Relaxed structures from a DFT study of a Ga vacancy near the interface of HfO2 on GaN(0001)

They can include metastable forms and reference structures, such as a clean host or a free molecule. Learned potentials proposed many of the starting structures, and made any amorphous part.

A periodic cell (Ga74H4Hf36N75O73, charge -1, net moment 2 μB), relaxed in r2SCAN:
262
Lattice="11.4785 0 0 -0.4415 11.47 0 0.3635 -0.1144 23.3649" pbc="T T T"
N 6.713 0.439 0.061
N 8.929 2.641 0.106
N 5.748 3.429 0.082
N 4.875 6.418 0.144
N 10.256 7.888 0.072
N 0.985 10.294 0.108
N 0.585 1.665 0.171
N 2.558 4.01 0.185
N 10.957 4.744 0.199
N 1.848 7.068 0.165
N 7.005 8.654 0.192
N 4.16 9.371 0.196
N 3.644 1.026 0.332
N 7.999 5.661 0.257
N 9.343 10.965 0.309
Ga 4.354 4.611 0.743
Ga 0.551 8.459 0.686
Ga 8.829 9.101 0.687
Ga 2.796 10.628 0.734
Ga 8.477 0.875 0.767
Ga 5.383 1.664 0.833
Ga 7.52 3.821 0.781
Ga 1.244 5.312 0.816
Ga 9.821 6.141 0.824
Ga 5.838 10.095 0.826
Ga 10.712 2.946 0.851
Ga 6.628 6.885 0.948
Ga 3.548 7.646 0.911
Ga 2.239 2.243 0.95
Ga -0.323 11.456 0.984
N 8.458 0.784 2.728
N 7.561 3.849 2.749
N 4.442 4.604 2.734
N 0.507 8.416 2.696
N 8.88 9.158 2.694
N 2.734 10.693 2.728
N 5.379 1.569 2.77
N 10.689 3.014 2.834
N 1.35 5.351 2.774
N 9.762 6.136 2.778
N 6.66 6.883 2.85
N 3.575 7.65 2.837
N 5.822 9.999 2.785
N 0.073 -0.004 2.894
N 2.262 2.276 2.889
Ga 6.705 0.298 3.416
Ga 3.613 1.003 3.39
Ga 8.884 2.558 3.388
Ga 5.788 3.358 3.394
Ga 2.689 4.083 3.4
Ga 11.075 4.837 3.398
Ga 8.013 5.615 3.434
Ga 4.885 6.36 3.442
Ga 1.79 7.133 3.409
Ga 10.219 7.926 3.377
Ga 7.132 8.693 3.403
Ga 4.054 9.448 3.407
Ga 0.985 10.162 3.394
Ga 9.3 10.934 3.376
Ga 0.522 1.781 3.619
N 3.784 0.837 5.294
N 8.819 2.55 5.339
N 2.757 4.31 5.313
N 0.958 10.152 5.346
N 9.266 10.9 5.322
N 6.71 0.252 5.361
N 5.795 3.332 5.351
N 11.073 4.865 5.356
N 8.008 5.616 5.386
N 4.92 6.377 5.385
N 1.808 7.134 5.375
N 10.211 7.911 5.353
N 7.12 8.661 5.362
N 4.047 9.413 5.366
N 0.353 1.739 5.543
Ga 10.556 3.109 5.949
Ga 11.036 11.362 5.914
Ga 8.47 0.754 6.004
Ga 5.41 1.547 6.004
Ga 7.554 3.834 6.009
Ga 4.505 4.591 6.033
Ga 1.335 5.358 6.044
Ga 9.772 6.138 6.019
Ga 6.681 6.895 6.019
Ga 3.583 7.636 6.011
Ga 0.489 8.396 6.027
Ga 8.872 9.153 6.03
Ga 5.808 9.94 6.004
Ga 2.697 10.661 6.025
Ga 0.685 1.822 7.655
N 11.569 -0.019 7.881
N 5.442 1.506 7.923
N 10.696 3.089 7.934
N 8.512 0.742 7.957
N 2.414 2.315 7.987
N 7.626 3.809 7.959
N 4.542 4.602 7.956
N 1.402 5.354 7.991
N 9.805 6.122 7.98
N 6.707 6.899 7.976
N 3.604 7.641 7.97
N 0.508 8.409 7.984
N 8.92 9.186 7.988
N 5.83 9.927 7.954
N 2.739 10.686 7.955
Ga 3.657 1.024 8.526
Ga 2.768 4.061 8.541
Ga 6.742 0.229 8.591
Ga 8.968 2.513 8.585
Ga 5.844 3.287 8.551
Ga 11.123 4.843 8.646
Ga 8.031 5.611 8.588
Ga 4.94 6.38 8.616
Ga 1.84 7.142 8.616
Ga 7.158 8.683 8.65
Ga 4.07 9.425 8.604
Ga 0.954 10.226 8.573
Ga 9.415 10.972 8.641
Ga 10.218 7.902 8.653
N 6.763 0.203 10.532
N 3.721 1.001 10.463
N 5.859 3.259 10.468
N 2.827 4.067 10.489
N 8.013 5.596 10.532
N 0.954 10.218 10.507
N 8.97 2.491 10.56
N 4.922 6.375 10.579
N 1.829 7.13 10.593
N 10.214 7.891 10.612
N 7.152 8.683 10.602
N 4.061 9.424 10.558
N 9.435 10.953 10.609
N 11.14 4.865 10.655
Ga 7.6 3.787 11.04
Ga 2.481 2.289 11.125
Ga 4.582 4.544 11.143
Ga 1.511 5.282 11.132
Ga 0.498 8.458 11.122
Ga 2.735 10.731 11.072
Ga 8.497 0.681 11.183
Ga 5.462 1.492 11.169
Ga 10.727 3.053 11.169
Ga 6.711 6.898 11.175
Ga 3.595 7.665 11.203
Ga 11.616 -0.031 11.344
N 0.668 1.811 11.313
Ga 9.732 6.127 11.303
Ga 5.806 9.948 11.277
Ga 8.914 9.176 11.351
O 2.451 11.055 12.844
O 7.502 3.653 12.886
O 2.106 5.254 12.938
H 8.875 9.272 12.902
O 5.47 1.221 12.969
O 4.873 4.234 12.964
O 6.438 6.853 13.012
O 0.646 8.607 12.994
O 8.344 0.614 13.106
O 2.759 2.409 13.061
O 10.534 2.976 13.064
O 9.227 6.253 13.064
O 3.402 7.853 13.086
O 5.66 9.912 13.125
O 0.232 -0.061 13.267
Hf 0.773 1.91 13.674
Hf 8.791 2.476 13.932
Hf 1.535 7.011 13.893
Hf 3.972 0.785 14.121
Hf 6.507 5.056 14.129
Hf 5.135 7.968 14.203
Hf 3.38 4.284 14.334
Hf 1.209 10.177 14.348
O 4.736 6.01 14.643
O 11.412 5.96 14.633
Hf 6.893 11.044 14.614
O 1.443 3.368 15.032
Hf 9.401 6.2 15.006
O 6.79 8.984 14.975
O 1.895 0.847 15.085
O 8.69 4.164 15.055
O 3.085 10.419 15.142
O 10.367 1.872 15.392
O 4.062 2.456 15.441
O 2.408 5.861 15.412
O 1.424 8.244 15.481
O 5.588 0.312 15.554
O 7.709 1.701 15.558
O 7.402 6.408 15.658
O 5.978 4.086 15.819
O -0.105 10.183 15.856
O 8.535 10.675 15.877
O 4.257 8.309 16.138
Hf 0.672 4.839 16.231
O 9.69 7.925 16.234
Hf 10.666 0.195 16.627
Hf 5.992 2.174 16.712
Hf 7.769 8.711 16.668
O 9.967 5.221 16.759
Hf 4.198 10.312 16.828
Hf 2.512 2.054 16.859
Hf 9.294 3.107 16.894
Hf 2.932 7.037 17.026
O 6.238 10.088 17.147
O 2.41 4.133 17.211
Hf -0.001 8.563 17.183
O 4.527 5.761 17.345
O 0.726 6.492 17.438
Hf 6.567 5.428 17.453
O 0.84 1.239 17.581
O 7.47 3.413 17.626
O 11.293 3.616 17.61
O 3.509 0.387 17.679
O 2.043 8.826 17.887
O 9.771 1.43 18.032
O 6.774 7.466 17.993
O 4.287 2.663 18.171
O 10.635 10.198 18.177
O 6.118 0.861 18.352
O 8.406 5.804 18.707
O 8.22 9.477 18.652
Hf 3.659 4.554 18.828
Hf 10.378 5.598 18.754
O 4.422 9.835 18.86
O 2.944 6.576 19.122
O 10.573 7.616 19.078
Hf 6.415 10.493 19.147
Hf 11.502 2.319 19.209
O 5.746 4.741 19.253
O 1.897 3.21 19.489
Hf 4.335 0.966 19.612
O 10.027 3.764 19.635
Hf 2.854 8.884 19.721
Hf 7.902 7.513 19.759
Hf 9.677 10.444 19.916
O 11.44 0.556 20.274
O 8.384 0.125 20.391
O 2.418 10.704 20.376
O 6.476 8.893 20.465
O 5.751 -0.036 20.75
O 5.509 2.401 20.731
O 1.402 7.942 20.895
O 3.798 4.649 20.996
O 9.901 5.95 21.012
O 9.082 8.698 20.96
O 1.158 5.233 21.149
O 4.034 7.904 21.085
O 2.839 1.533 21.172
Hf 6.066 4.321 21.158
O 6.831 6.397 21.171
O 11.188 9.839 21.208
O 11.499 2.814 21.337
O 7.886 3.378 21.256
Hf 10.882 7.775 21.26
Hf 7.109 1.279 21.457
Hf 2.654 6.414 21.462
Hf 1.446 -0.069 21.573
Hf 1.952 3.362 21.564
Hf 9.906 3.974 21.666
Hf 5.768 8.011 22.069
H 8.235 5.788 22.634
H 3.944 1.044 22.684
H 9.816 10.862 22.662

A periodic cell (Ga74H4Hf36N75O73, net moment 1 μB), relaxed in r2SCAN:
262
Lattice="11.4785 0 0 -0.4415 11.47 0 0.3635 -0.1144 23.3649" pbc="T T T"
N 6.767 0.434 0.07
N 9.019 2.627 0.125
N 5.818 3.394 0.082
N 4.927 6.399 0.111
N 1.867 7.04 0.14
N 10.286 7.884 0.094
N 1.03 10.281 0.135
N 0.642 1.635 0.239
N 2.61 3.972 0.156
N 11.021 4.729 0.176
N 7.043 8.652 0.192
N 4.197 9.364 0.207
N 8.051 5.647 0.271
N 9.393 10.953 0.344
N 3.712 0.998 0.386
Ga 4.414 4.585 0.735
Ga 0.587 8.449 0.703
Ga 8.861 9.1 0.72
Ga 8.532 0.866 0.783
Ga 7.589 3.8 0.791
Ga 1.304 5.275 0.823
Ga 9.876 6.121 0.834
Ga 5.881 10.09 0.83
Ga 2.842 10.621 0.783
Ga 5.438 1.64 0.869
Ga 10.798 2.93 0.887
Ga 6.671 6.875 0.936
Ga 3.589 7.621 0.886
Ga 2.315 2.209 0.994
Ga -0.279 11.439 1.032
N 4.493 4.59 2.712
N 0.545 8.422 2.706
N 8.925 9.166 2.723
N 8.524 0.783 2.752
N 5.447 1.549 2.799
N 7.633 3.826 2.764
N 1.389 5.334 2.767
N 9.813 6.12 2.789
N 6.704 6.874 2.839
N 3.611 7.632 2.811
N 5.868 9.988 2.784
N 2.778 10.692 2.784
N 0.126 0.007 2.947
N 2.383 2.245 2.948
N 10.772 2.996 2.884
Ga 6.773 0.28 3.418
Ga 8.962 2.548 3.431
Ga 5.837 3.352 3.383
Ga 11.126 4.828 3.438
Ga 8.053 5.606 3.432
Ga 4.923 6.346 3.43
Ga 1.827 7.122 3.4
Ga 10.258 7.918 3.385
Ga 7.17 8.681 3.402
Ga 4.1 9.423 3.396
Ga 1.023 10.162 3.43
Ga 9.357 10.941 3.419
Ga 2.748 4.093 3.483
Ga 3.728 0.965 3.556
Ga 0.644 1.785 3.602
N 5.798 3.291 5.334
N 2.737 4.239 5.344
N 6.737 0.245 5.36
N 8.952 2.541 5.397
N 11.093 4.858 5.396
N 8.019 5.6 5.384
N 4.948 6.393 5.371
N 1.808 7.183 5.356
N 10.23 7.923 5.359
N 7.157 8.666 5.36
N 4.067 9.424 5.35
N 0.988 10.226 5.385
N 9.346 10.96 5.378
N 0.641 1.819 5.684
Ga 5.281 1.458 5.85
Ga 2.776 10.776 5.927
Ga 8.469 0.763 6.027
Ga 7.569 3.801 5.985
Ga 4.455 4.584 5.952
Ga 1.4 5.368 5.979
Ga 9.78 6.139 6.017
Ga 6.691 6.889 6.003
Ga 3.586 7.642 5.978
Ga 0.511 8.426 6.016
Ga 8.897 9.172 6.025
Ga 5.825 9.93 5.981
Ga 10.674 3.121 6.113
Ga 11.094 11.415 6.053
N 1.951 1.833 6.302
N 2.048 2.192 7.711
N 5.29 1.496 7.822
N 7.532 3.806 7.936
N 4.437 4.57 7.906
N 3.546 7.638 7.945
N 5.773 9.916 7.932
N 2.681 10.695 7.884
N 11.463 -0.039 7.987
N 8.415 0.736 7.979
N 1.316 5.36 7.96
N 9.732 6.122 7.983
N 6.64 6.88 7.968
N 0.452 8.4 7.975
N 8.849 9.159 7.984
N 10.588 3.08 8.063
Ga 2.649 4.046 8.397
Ga 6.622 0.228 8.549
Ga 3.533 1.013 8.457
Ga 5.747 3.272 8.476
Ga 0.381 1.733 8.629
Ga 8.814 2.518 8.605
Ga 7.958 5.6 8.583
Ga 4.861 6.355 8.571
Ga 1.788 7.134 8.591
Ga 7.083 8.664 8.635
Ga 4.01 9.422 8.561
Ga 0.909 10.19 8.557
Ga 11.047 4.878 8.658
Ga 10.159 7.896 8.65
Ga 9.28 10.919 8.665
N 3.56 1.028 10.384
N 5.764 3.251 10.409
N 2.698 4.009 10.374
N 6.635 0.209 10.503
N 7.93 5.584 10.536
N 4.828 6.355 10.541
N 3.981 9.429 10.524
N 0.89 10.2 10.492
N 0.498 1.762 10.574
N 8.833 2.484 10.573
N 1.757 7.12 10.575
N 10.139 7.886 10.613
N 7.065 8.682 10.59
N 9.316 10.934 10.626
N 11.055 4.865 10.663
Ga 5.323 1.501 11.104
Ga 2.306 2.275 11.107
Ga 10.613 3.04 11.085
Ga 7.482 3.782 11.053
Ga 4.464 4.518 11.058
Ga 1.434 5.272 11.09
Ga 6.614 6.892 11.133
Ga 0.427 8.446 11.114
Ga 2.66 10.732 11.055
Ga 8.371 0.67 11.175
Ga 3.523 7.663 11.171
Ga 11.525 -0.031 11.263
Ga 9.651 6.124 11.305
Ga 5.717 9.949 11.264
Ga 8.824 9.155 11.363
O 2.475 11.036 12.84
O 5.286 1.305 12.901
O 10.562 2.784 12.932
O 7.468 3.658 12.925
O 4.772 4.237 12.89
O 2.042 5.256 12.899
H 8.807 9.235 12.913
O 2.454 2.41 12.993
O 6.377 6.903 12.977
O 0.598 8.62 12.986
O 0.3 0.069 13.128
O 8.25 0.599 13.099
O 9.201 6.219 13.08
O 3.361 7.862 13.061
O 5.596 9.925 13.128
Hf 8.778 2.46 13.903
Hf 1.508 7.029 13.87
Hf 0.668 1.918 13.988
Hf 6.419 5.108 14.077
Hf 3.906 0.815 14.155
Hf 5.11 8.042 14.167
Hf 3.321 4.329 14.289
Hf 1.22 10.182 14.324
O 4.681 6.015 14.602
O 11.422 5.961 14.667
Hf 6.881 11.06 14.658
Hf 9.416 6.167 15.015
O 6.813 8.984 14.959
O 1.881 0.797 15.133
O 8.956 4.083 15.059
O 3.083 10.42 15.14
O 1.468 3.394 15.202
O 10.454 1.821 15.373
O 3.967 2.537 15.424
O 2.4 5.89 15.397
O 5.553 0.386 15.523
O 7.752 1.681 15.53
O 1.44 8.264 15.455
O 7.421 6.313 15.57
O 6.047 4.079 15.764
O -0.139 10.159 15.804
O 8.558 10.703 15.869
O 4.291 8.352 16.105
O 9.698 7.928 16.222
Hf 0.686 4.937 16.324
Hf 7.834 8.814 16.642
Hf 10.718 0.167 16.687
Hf 6.01 2.215 16.689
Hf 4.181 10.367 16.841
Hf 9.372 3.117 16.91
O 9.978 5.253 16.86
Hf 2.533 2.216 17.026
Hf 2.99 7.082 16.99
O 6.238 10.17 17.095
Hf 0.01 8.573 17.172
O 4.653 5.823 17.305
O 2.421 4.347 17.369
Hf 6.673 5.439 17.422
O 0.858 1.21 17.545
O 0.745 6.589 17.493
O 7.542 3.435 17.589
O 11.376 3.605 17.632
O 3.563 0.509 17.691
O 2.084 8.886 17.84
O 6.904 7.487 17.903
O 9.814 1.421 18.052
O 4.44 2.826 18.081
O 10.665 10.19 18.201
O 6.133 0.918 18.341
O 8.215 9.57 18.643
Hf 3.819 4.708 18.826
O 8.419 5.775 18.832
O 4.445 9.814 18.829
Hf 10.385 5.592 18.87
O 3.083 6.701 19.065
O 10.446 7.627 19.111
Hf 6.393 10.56 19.137
Hf 11.565 2.258 19.212
O 2.175 2.714 19.337
O 5.867 4.843 19.256
Hf 4.337 1.157 19.61
O 10.094 3.697 19.672
Hf 7.929 7.583 19.707
Hf 2.874 8.9 19.699
Hf 9.665 10.472 19.95
O 11.423 0.558 20.322
O 2.353 10.689 20.349
O 8.375 0.154 20.416
O 6.461 8.92 20.427
O 5.72 0.049 20.721
O 5.559 2.504 20.687
O 1.405 5.088 20.772
O 1.372 7.874 20.839
O 3.933 4.69 20.986
O 9.062 8.738 20.987
O 10.096 5.884 21.084
O 4.029 7.913 21.116
Hf 6.184 4.404 21.169
O 6.917 6.459 21.174
O 11.191 9.855 21.249
O 2.981 1.463 21.338
O 0.227 2.832 21.317
O 7.959 3.389 21.286
Hf 10.863 7.82 21.295
Hf 2.666 6.431 21.446
Hf 7.106 1.321 21.476
Hf 2.169 3.322 21.503
Hf 1.476 -0.076 21.62
Hf 10.029 3.907 21.707
Hf 5.807 8.031 22.059
H 8.319 5.764 22.642
H 3.993 0.999 22.735
H 9.883 10.843 22.699

A periodic cell (Ga74H4Hf36N75O73, net moment 3 μB), relaxed in r2SCAN:
262
Lattice="11.4785 0 0 -0.4415 11.47 0 0.3635 -0.1144 23.3649" pbc="T T T"
N 6.722 0.443 0.06
N 8.941 2.646 0.116
N 5.756 3.434 0.087
N 4.883 6.424 0.147
N 10.262 7.892 0.073
N 0.991 10.299 0.111
N 0.591 1.672 0.187
N 2.566 4.014 0.188
N 10.964 4.748 0.207
N 1.854 7.072 0.163
N 7.012 8.659 0.192
N 4.167 9.376 0.196
N 3.653 1.03 0.336
N 8.005 5.665 0.26
N 9.353 10.97 0.315
Ga 4.362 4.618 0.737
Ga 0.557 8.463 0.679
Ga 8.836 9.106 0.682
Ga 2.803 10.631 0.728
Ga 8.486 0.879 0.765
Ga 5.394 1.668 0.827
Ga 7.529 3.825 0.779
Ga 1.251 5.318 0.809
Ga 9.826 6.146 0.821
Ga 5.846 10.099 0.819
Ga 2.249 2.249 0.946
Ga 10.722 2.951 0.853
Ga 6.635 6.89 0.944
Ga 3.554 7.65 0.904
Ga -0.314 11.462 0.986
N 8.468 0.789 2.731
N 4.451 4.609 2.733
N 0.512 8.422 2.695
N 8.889 9.166 2.696
N 2.74 10.694 2.727
N 5.389 1.572 2.769
N 10.702 3.017 2.85
N 7.572 3.851 2.752
N 1.355 5.358 2.773
N 9.768 6.141 2.78
N 6.668 6.888 2.849
N 3.581 7.654 2.834
N 5.83 10.002 2.783
N 0.084 0.006 2.906
N 2.276 2.281 2.895
Ga 6.715 0.299 3.408
Ga 3.627 1 3.376
Ga 8.894 2.561 3.386
Ga 5.797 3.361 3.384
Ga 2.697 4.096 3.382
Ga 11.08 4.847 3.394
Ga 8.019 5.62 3.429
Ga 4.894 6.367 3.431
Ga 1.796 7.14 3.399
Ga 10.224 7.931 3.373
Ga 7.14 8.698 3.397
Ga 4.063 9.45 3.396
Ga 0.993 10.164 3.389
Ga 9.309 10.94 3.374
Ga 0.54 1.788 3.606
N 3.785 0.835 5.289
N 8.847 2.55 5.346
N 5.807 3.331 5.347
N 2.757 4.317 5.305
N 0.964 10.151 5.348
N 9.288 10.918 5.329
N 6.717 0.254 5.358
N 11.076 4.876 5.359
N 8.011 5.619 5.385
N 4.923 6.379 5.38
N 1.813 7.139 5.37
N 10.213 7.917 5.352
N 7.129 8.667 5.359
N 4.055 9.414 5.36
N 0.399 1.756 5.574
Ga 11.058 11.355 5.926
Ga 8.476 0.757 6.007
Ga 5.423 1.549 5.99
Ga 10.57 3.133 5.962
Ga 7.566 3.837 6.004
Ga 4.52 4.596 6.017
Ga 1.333 5.374 6.035
Ga 9.769 6.149 6.018
Ga 6.686 6.899 6.014
Ga 3.587 7.638 6.005
Ga 0.488 8.393 6.024
Ga 8.878 9.161 6.028
Ga 5.814 9.94 6
Ga 2.704 10.649 6.015
Ga 0.584 1.794 7.768
N 11.55 -0.038 7.898
N 5.428 1.508 7.914
N 4.527 4.594 7.943
N 2.729 10.678 7.948
N 8.502 0.741 7.959
N 10.669 3.098 7.952
N 7.613 3.809 7.954
N 1.39 5.353 7.985
N 9.795 6.122 7.98
N 6.698 6.895 7.972
N 3.596 7.636 7.965
N 0.499 8.405 7.981
N 8.909 9.182 7.987
N 5.822 9.926 7.95
N 2.353 2.295 8.087
Ga 3.682 0.978 8.531
Ga 6.735 0.222 8.592
Ga 8.935 2.513 8.599
Ga 5.837 3.288 8.55
Ga 2.766 4.111 8.552
Ga 8.021 5.611 8.591
Ga 4.934 6.38 8.613
Ga 1.833 7.146 8.618
Ga 4.068 9.414 8.605
Ga 0.948 10.208 8.584
Ga 11.109 4.858 8.661
Ga 10.207 7.901 8.658
Ga 7.147 8.678 8.652
Ga 9.386 10.957 8.658
N 6.746 0.202 10.529
N 3.695 1.003 10.451
N 5.844 3.26 10.461
N 2.809 4.054 10.481
N 8.001 5.593 10.531
N 0.941 10.21 10.508
N 8.949 2.488 10.564
N 4.907 6.369 10.572
N 1.819 7.125 10.589
N 10.201 7.888 10.613
N 7.138 8.681 10.601
N 4.049 9.422 10.555
N 9.416 10.947 10.617
N 11.126 4.865 10.657
Ga 7.585 3.786 11.05
Ga 4.572 4.543 11.148
Ga 1.495 5.281 11.14
Ga 0.485 8.45 11.129
Ga 2.72 10.72 11.077
Ga 8.479 0.677 11.196
Ga 5.45 1.495 11.161
Ga 2.462 2.283 11.153
Ga 10.708 3.051 11.169
Ga 6.698 6.895 11.175
Ga 3.585 7.661 11.206
Ga 11.601 -0.037 11.347
N 0.646 1.803 11.26
Ga 9.716 6.126 11.309
Ga 5.793 9.946 11.287
Ga 8.899 9.169 11.36
O 2.444 11.059 12.84
O 7.49 3.643 12.892
O 2.104 5.25 12.93
H 8.864 9.261 12.909
O 5.437 1.23 12.951
O 4.86 4.231 12.96
O 6.427 6.851 13.006
O 0.64 8.603 12.993
O 8.325 0.61 13.113
O 2.732 2.406 13.06
O 10.526 2.968 13.055
O 9.213 6.244 13.066
O 3.397 7.849 13.082
O 5.647 9.911 13.131
O 0.229 -0.059 13.261
Hf 0.754 1.909 13.697
Hf 8.786 2.47 13.939
Hf 1.53 7.008 13.896
Hf 3.963 0.785 14.128
Hf 6.505 5.058 14.132
Hf 5.131 7.97 14.204
Hf 3.379 4.285 14.345
Hf 1.207 10.173 14.35
O 4.733 6.007 14.643
O 11.41 5.953 14.629
Hf 6.898 11.034 14.639
O 1.441 3.368 15.037
Hf 9.402 6.194 15.009
O 6.799 8.973 14.968
O 1.887 0.842 15.088
O 8.696 4.156 15.056
O 3.082 10.417 15.138
O 10.384 1.863 15.378
O 4.052 2.46 15.436
O 2.407 5.861 15.409
O 5.584 0.321 15.547
O 1.425 8.243 15.478
O 7.722 1.694 15.574
O 7.403 6.4 15.653
O 5.977 4.081 15.815
O -0.107 10.175 15.852
O 8.546 10.668 15.877
O 4.259 8.31 16.133
Hf 0.67 4.84 16.236
O 9.692 7.918 16.234
Hf 10.676 0.191 16.63
Hf 5.993 2.175 16.717
Hf 7.777 8.707 16.665
O 9.967 5.217 16.762
Hf 4.198 10.313 16.825
Hf 2.513 2.059 16.868
Hf 9.294 3.102 16.897
Hf 2.935 7.037 17.024
O 6.245 10.1 17.125
O 2.415 4.139 17.21
Hf 0.002 8.559 17.185
O 4.533 5.763 17.343
O 0.728 6.493 17.439
Hf 6.571 5.429 17.453
O 0.845 1.234 17.584
O 7.472 3.415 17.626
O 11.297 3.611 17.608
O 3.515 0.39 17.678
O 2.048 8.825 17.882
O 9.775 1.426 18.029
O 6.778 7.468 17.988
O 4.295 2.666 18.166
O 10.641 10.195 18.177
O 6.122 0.862 18.352
O 8.223 9.477 18.646
O 8.406 5.802 18.71
Hf 3.666 4.558 18.827
Hf 10.377 5.596 18.757
O 4.432 9.825 18.849
O 2.949 6.578 19.121
O 10.572 7.614 19.078
Hf 6.419 10.493 19.136
Hf 11.506 2.316 19.209
O 5.751 4.743 19.253
O 1.907 3.201 19.485
Hf 4.339 0.969 19.613
O 10.03 3.758 19.635
Hf 2.862 8.882 19.716
Hf 7.905 7.516 19.755
Hf 9.68 10.443 19.915
O 11.443 0.554 20.275
O 8.387 0.122 20.384
O 2.423 10.704 20.367
O 6.481 8.896 20.46
O 5.753 -0.039 20.744
O 5.513 2.402 20.731
O 1.406 7.943 20.89
O 3.804 4.65 20.995
O 9.91 5.945 21.014
O 9.086 8.698 20.959
O 1.164 5.231 21.15
O 4.04 7.906 21.085
O 2.846 1.53 21.178
Hf 6.075 4.32 21.153
O 6.836 6.4 21.171
O 11.192 9.838 21.209
O 11.509 2.813 21.339
O 7.893 3.373 21.26
Hf 10.887 7.775 21.256
Hf 7.113 1.274 21.448
Hf 2.658 6.417 21.456
Hf 1.453 -0.074 21.565
Hf 1.963 3.363 21.558
Hf 9.913 3.972 21.664
Hf 5.775 8.013 22.062
H 8.243 5.79 22.635
H 3.949 1.048 22.687
H 9.832 10.869 22.668
